Computed values

SrIn2P2 (No. 166) was studied in PET-OMat-S+D3(BJ) (machine-learned potential), where its Voigt–Reuss–Hill shear modulus equals 26.48 GPa, its modulus of elasticity (Hill average) equals 68.43 GPa, its elastic stiffness constant C11 equals 105.1 GPa, its elastic stiffness constant C12 equals 25.10 GPa, its elastic stiffness constant C13 equals 33.82 GPa and its elastic stiffness constant C33 equals 98.42 GPa. Within SevenNet-0 (machine-learned potential), Sr3ZnO (No. 221) is found to have a Voigt–Reuss–Hill shear modulus of 19.14 GPa, a modulus of elasticity (Hill average) of 49.70 GPa, an elastic stiffness constant C11 of 64.66 GPa, an elastic stiffness constant C12 of 29.20 GPa, an elastic stiffness constant C44 of 20.15 GPa and a Voigt-Reuss-Hill Poisson ratio ν_VRH of 0.298. Within SevenNet-0 (machine-learned potential), Na2AgBi (No. 63) is found to have a Voigt–Reuss–Hill shear modulus of 9.46 GPa, a modulus of elasticity (Hill average) of 24.68 GPa, a Voigt-Reuss-Hill Poisson ratio ν_VRH of 0.304, a longitudinal wave velocity of the polycrystalline aggregate of 2.509 km/s, an aggregate shear-wave velocity VS of 1.331 km/s and a θD from elastic constants of 145.5 K. Within MACE-MPA-0 (machine-learned potential), Sn6S5Se (P-3m1) is found to have a Voigt–Reuss–Hill shear modulus of 20.47 GPa, a modulus of elasticity (Hill average) of 54.69 GPa, an elastic stiffness constant C11 of 81.39 GPa, an elastic stiffness constant C12 of 37.08 GPa, an elastic stiffness constant C13 of 47.79 GPa and an elastic stiffness constant C33 of 71.65 GPa. Within PET-OMat-S (machine-learned potential), Hg4Te3Se (P-43m) is found to have a Voigt–Reuss–Hill shear modulus of 14.27 GPa, a modulus of elasticity (Hill average) of 37.65 GPa, a highest Gamma-point phonon wavenumber of the calculated cell of 134.6 cm-1, an alloy formation enthalpy from the F-43m parent compounds HgTe and HgSe of 5.309 meV atom⁻¹, a Voigt-Reuss-Hill Poisson ratio ν_VRH of 0.319 and a longitudinal wave velocity of the polycrystalline aggregate of 2.690 km/s. AgHg2InSeS3 (No. 8) was studied in MACE-MPA-0+D3(BJ) (machine-learned potential), where its Voigt–Reuss–Hill shear modulus equals 10.66 GPa, its modulus of elasticity (Hill average) equals 29.92 GPa, its highest Gamma-point phonon wavenumber of the calculated cell equals 289.6 cm-1, its alloy formation enthalpy from the I-42m parent compounds AgHg2InS4 and AgHg2InSe4 equals 1.779 meV atom⁻¹, its Voigt-Reuss-Hill Poisson ratio ν_VRH equals 0.404 and its longitudinal wave velocity of the polycrystalline aggregate equals 3.229 km/s. Al5As4Sb (I-4m2) was studied in r²SCAN, where its Voigt–Reuss–Hill shear modulus equals 41.88 GPa, its modulus of elasticity (Hill average) equals 105.1 GPa, its elastic stiffness constant C11 equals 135.6 GPa, its elastic stiffness constant C12 equals 26.81 GPa and its elastic stiffness constant C13 equals 52.27 GPa. Within DFT-LDA, TlHI2 (No. 15) is found to have a Voigt–Reuss–Hill shear modulus of 4.43 GPa, a modulus of elasticity (Hill average) of 12.18 GPa and a Voigt-Reuss-Hill Poisson ratio ν_VRH of 0.376. Within PET-MAD-S 1.6 (machine-learned potential), Li2CdSiS3Te (Cm) is found to have a Voigt–Reuss–Hill shear modulus of 18.57 GPa, a modulus of elasticity (Hill average) of 48.24 GPa, a highest Gamma-point phonon wavenumber of the calculated cell of 505.6 cm-1, a Voigt-Reuss-Hill Poisson ratio ν_VRH of 0.299, a longitudinal wave velocity of the polycrystalline aggregate of 4.325 km/s and an aggregate shear-wave velocity VS of 2.315 km/s. Within GGA-PBEsol, Sn3Pb5O12 (P1) is found to have a Voigt–Reuss–Hill shear modulus of 41.96 GPa, a modulus of elasticity (Hill average) of 108.6 GPa, a highest Gamma-point phonon wavenumber of the calculated cell of 602.2 cm-1, an alloy formation enthalpy from the P21/c parent compounds Pb2O3 and Sn2O3 of -64.18 meV atom⁻¹, a Voigt-Reuss-Hill Poisson ratio ν_VRH of 0.294 and a longitudinal wave velocity of the polycrystalline aggregate of 4.012 km/s. Hg4Cd3Se2Te5 (No. 160) was studied in Stillinger-Weber (force field), where its Voigt–Reuss–Hill shear modulus equals 18.15 GPa, its modulus of elasticity (Hill average) equals 48.00 GPa, its elastic stiffness constant C11 equals 71.69 GPa, its elastic stiffness constant C12 equals 33.05 GPa, its elastic stiffness constant C13 equals 30.49 GPa and its elastic stiffness constant C33 equals 74.05 GPa. Within PET-OMat-S (machine-learned potential), Ca2RhGaN (No. 123) is found to have a Voigt–Reuss–Hill shear modulus of 35.09 GPa, a modulus of elasticity (Hill average) of 90.54 GPa, an elastic stiffness constant C11 of 115.4 GPa, an elastic stiffness constant C12 of 13.91 GPa, an elastic stiffness constant C13 of 47.01 GPa and an elastic stiffness constant C33 of 276.5 GPa. InBP2 (No. 26) was studied in GGA-PBEsol, where its Voigt–Reuss–Hill shear modulus equals 41.31 GPa, its modulus of elasticity (Hill average) equals 108.9 GPa, its Voigt-Reuss-Hill Poisson ratio ν_VRH equals 0.319, its longitudinal wave velocity of the polycrystalline aggregate equals 5.895 km/s, its aggregate shear-wave velocity VS equals 3.042 km/s and its θD from elastic constants equals 391.0 K. Within PET-OMat-S (machine-learned potential), MgHfCu2 (No. 123) is found to have a Voigt–Reuss–Hill shear modulus of 31.21 GPa, a modulus of elasticity (Hill average) of 82.33 GPa, an elastic stiffness constant C11 of 84.63 GPa, an elastic stiffness constant C12 of 61.54 GPa, an elastic stiffness constant C13 of 72.52 GPa and an elastic stiffness constant C33 of 123.0 GPa. LaAuAl6 (No. 123) was studied in PET-OMAD-S (machine-learned potential), where its Voigt–Reuss–Hill shear modulus equals 28.74 GPa, its modulus of elasticity (Hill average) equals 76.70 GPa, its elastic stiffness constant C11 equals 109.6 GPa, its elastic stiffness constant C12 equals 49.82 GPa, its elastic stiffness constant C13 equals 66.83 GPa and its elastic stiffness constant C33 equals 112.2 GPa. Within PET-OMat-S+D3(BJ) (machine-learned potential), Ba2SrAs2 (P-3m1) is found to have a Voigt–Reuss–Hill shear modulus of 12.46 GPa, a modulus of elasticity (Hill average) of 33.11 GPa, an elastic stiffness constant C11 of 51.70 GPa, an elastic stiffness constant C12 of 29.58 GPa, an elastic stiffness constant C13 of 21.63 GPa and an elastic stiffness constant C33 of 43.40 GPa.